According to OFR2, neutral V_Pd (next to 8 Pd and 4 Sc) in tetragonal LaScPd₆ (space group #123) (32-atom supercell, elemental reference states) (remark: doubtful: it includes the strain energy of another functional's geometry) has a formation enthalpy of 1.95 eV.
At the HSE level, neutral V_Mg in tetragonal MgTi₂Rh₃ (space group #123) (24-atom supercell, elemental reference states) (remark: doubtful: it includes the strain energy of another functional's geometry) shows a formation enthalpy of 2.31 eV.
According to HSE12s, Ni_Pt in cubic PtAg₃ (space group #221) (site fraction 1/8) has a near-Fermi-level density of states (DOS, window half-width ≈ 0.4 eV) of 0.242 states/eV per atom.
According to r²SCAN, P_Mg (site 1 of 2) in β-MgMoO₄ (25% P substitution) has a net μ_spin per cell of 1 Bohr magnetons.